Computed values

Q: What does WC give for WRh₂ (Pnma) (remark: doubtful: it includes the strain energy of another functional's geometry)?
A: The formation energy is -0.28 eV/atom.

Q: What does AM05 give for In2S3 (I41/amd) (remark: doubtful: it includes the strain energy of another functional's geometry)?
A: The formation energy is -0.52 eV/atom.
Measurements on it find a formation enthalpy of -355.6 kJ/mol (298 K).